DFT results

| Crystal | Space group | System | Theory | Remark | Result |
|---|---|---|---|---|---|
| interstitial Mo in amorphous SrTiO3 | - | charge 0 e, most stable site in each amorphous cell, cell-averaged | DD-PBE0 on r2SCAN geometries | not checked against measurements; a learned potential made the glass; an electronic state is unsure | solution energy (atomic Mo reference) -2.30 eV |
| amorphous indium-zinc oxide (1:5 In:Zn) | - | Zn atom (bonded to 4 O; 1.67 Å from the defect) at an O vacancy (charge 0; the missing O was bonded to 1 In and 3 Zn; nearest metals Zn at 1.7 Å, Zn at 1.9 Å, Zn at 2.0 Å, In at 2.6 Å and Zn at 3.1 Å) | r2SCAN | such values missed their lab check; a learned potential made the glass; it may ionize in a larger cell | electric quadrupole interaction constant C_Q(⁶⁷Zn) 19.5 MHz; EFG asymmetry parameter η 0.77 |
| Cu3Pd | Pm-3m | cleavage on the (111) plane, L12 structure | r2SCAN | this method missed its lab check; leaves out plastic flow and lattice trapping | ideally brittle (Griffith) mode I toughness, minimised over crack front orientation 0.72 MPa m^0.5; ideally brittle (Griffith) mode I toughness, maximised over crack front orientation 0.73 MPa m^0.5 |
| transition state for diffusion of P into the Si/Ti-terminated C54-TiSi2(131) surface | - | axes a < b < c, 1.4 P atoms/nm², between its most stable site up to 2.15 Å deep and that 2.15 to 4.3 Å deep | rev-vdW-DF2 | the saddle leads to a state with a displaced host atom | P z-coordinate relative to the top atoms of the clean slab (positive towards vacuum) -3.64 angstrom; distance between P and the closest Si atom 2.22 angstrom; distance between P and the closest Ti atom 2.32 angstrom; q_Bader(P) -1.55 e |
| monoclinic ZrO2 | P21/c | C on O's site next to Hf on Zr's site, charge -1, spin 1/2, on the O site with 4 Zr at a mean 2.21 Å, about C1 symmetry, nucleus: Zr with 6 O at 2.05 to 2.31 Å and 1 C at 2.27 Å, 2.27 Å from the atom with the most spin | HSE06 | this charge is never the stable one; the isotropic part lacks core polarization | b(⁹¹Zr) (axial hf coupling, A∥ = a + 2b) -18.8 MHz |
| S diffusion along the coincidence interface of Ru(0001) with Si-terminated 3C-SiC(111) | - | matched at 4:3 surface cells, rotated by 30°, SiC strained by 1.4% and 1.4% | PBEsol | the same calculation in r2SCAN missed its lab check; an idealized interface | Em of the S–vacancy complex on Ru sites, ∥ [2-1-10] 1.35 eV; Em of the S–vacancy complex on Ru sites, ∥ [01-10] 1.35 eV; migration energy of the S interstitial or interstitialcy along [2-1-10] 0.79 eV; migration energy of the S interstitial or interstitialcy along [01-10] 0.79 eV |
| HF2⁻-induced splitting of the Si–N bond of the water-solvated silicon nitride cluster Si(NH2)2(OH)-NHSiH3 | - | associative pathway, 2 additional explicit waters, etchant concentration 1 mol/L | LC-ωPBE-D3(BJ)/SMD//B3LYP-D4 | this method missed its lab check | ΔG(separated reactants → reactant complex) at 25 °C 14.3 kJ/mol; Gibbs free energy of the first transition state (Si-F bond formation) relative to the separated reactants at 25 °C 45.7 kJ/mol; Gibbs free energy at 25 °C of adduct intermediate Int1 referenced to the infinitely separated reactants -26.0 kJ/mol; Gibbs energy of the Si–F bond-forming transition state (TS2) at 25 °C measured from the reactants at infinite separation 41.8 kJ/mol; second-intermediate free energy referenced to the free reactants (adduct, 25 °C) 17.8 kJ/mol; ΔG‡ for H transfer via TS3 measured from the separated reactants at 25 °C 35.0 kJ/mol |
| α-cristobalite SiO2(101) with 2.4 OSiMe3 and 2.4 OH per nm² | - | intact adsorbed TaF5, coverage 0.61 per nm² | r2SCAN on r2SCAN+rVV10 geometries | one of several forms of this termination | adsorption-induced vacuum level shift ΔE_vac (relative to the surface without adsorbate) 0.38 eV |
| wurtzite AlN | - | Y_Al-Zn_Al associate, charge state -1 | r2SCAN | - | QTAIM charge of a single Al atom 3.4 Å away from the defect centre 2.41 e; QTAIM charge of a single Al atom 3.8 Å away from the defect centre 2.42 e; mean Bader charge on 2 Al atoms at 4.1 Å from the defect centre 2.41 e; QTAIM charge of a single N atom 4.4 Å away from the defect centre -2.41 e; mean Bader charge on 2 Al atoms at 4.4 Å from the defect centre 2.41 e |
| bare Co(0001) | - | ordered monolayer of the alcohol C18H38O (R-OH → RO* + ½ H2, R = octadecyl), 3.81 molecules per nm², 1 per cell | rev-vdW-DF2 | not checked against measurements; uncertain by about 0.2 μB | Δμ_spin of the ferromagnetic slab (coated − uncoated) 0.1 μB per molecule |
| Mo_Si substitutional defect at the coincidence-site interface of tetragonal-phase WSi2(110) and Ti-terminated TiN(111) | - | 1 solute per 0.71 nm², 4:9 surface unit cell match, twist angle 0.2°, TiN strain 1.2% and 0.4% | r2SCAN | this method missed its lab check; an idealized interface, with no sites tried inside the TiN; the conductor would break within itself first | effect of solute on work of separation, per solute atom, Rice-Wang (positive = cohesion-enhancing, negative = embrittling), WSi2-side fracture surface carrying the solute -1.05 eV; change in work of separation per unit area, solute on the WSi2 fracture surface -0.24 J/m^2 |
| corundum (Al2O3) | - | S_O defect, charge +1, spin 1/2, about C2 symmetry, nucleus: S with 4 Al at 2.13 to 2.28 Å, part of the defect and with the most spin | PBEsol on HSE06 geometries | this charge is never the stable one; the isotropic part lacks core polarization | A_iso(³³S) 23.4 MHz; uniaxial hyperfine constant (A∥ − a)/2 of sulfur-33 62.0 MHz |
| cubic Y2O3 | - | F_O-Vac_O associate, charge 0, spin 1/2, about C1 symmetry, nucleus: Y with 5 O at 2.27 to 2.32 Å, 4.05 Å from the atom with the most spin | PBEsol on HSE06 geometries | hardly checked against measurements for such a metal; the orbital term is left out, and may be large; the isotropic part lacks core polarization | A_iso(⁸⁹Y) -33.5 MHz; ⁸⁹Y uniaxial hyperfine constant (A∥ − a_iso)/2 -2.27 MHz |
| clean GaAs(110) | - | etch step *AsH2 + *AsH → *As + AsH3(g) (AsH3 forming from AsH2 and a neighbouring AsH; once the site has reacted with 3 HBr), 1.35 nm² slab model | transition-state theory on rev-vdW-DF2//r2SCAN+rVV10 | not checked against measurements; the initial surface may have a lower form; the products lie above the transition state | base-10 logarithm of the rate constant k (s⁻¹) for crossing the activation barrier at 25 °C 4.7; base-10 logarithm of the rate constant k (s⁻¹) for crossing the activation barrier at 250 °C 8.0; base-10 logarithm of the rate constant k (s⁻¹) for crossing the activation barrier at 600 °C 9.8 |
| zinc blende AlN with C on 2.08% of the anion sites and O on 2.08% of the anion sites | - | variable-cell relaxation to zero stress, Al48CN46O supercell | LDA | the same calculation in HSE06 missed its lab check | computed bandgap energy (counting any defect levels) 2.33 eV |
| bare θ-TaN(0001), ending in Ta | - | surface Ta atom (bonded to H and 3 N, and to 2 C and S of the adsorbate; 0.1 Å above the adsorbate-free surface's top heavy atom) beside reacted EtSH (split into C2H5 (on Ta), S (on Ta) and H (on Ta)), surface coverage 1.12 nm⁻² | RPBE ΔSCF on r2SCAN+rVV10 geometries | its lab check passed, but had no case like this; the surface is metastable, as it has a lower form; its calibration, in a metal, may not carry over; other products may be lower | EB(Ta 4f7/2) (EF = 0, calibrated to one experimental line) 23.16 eV |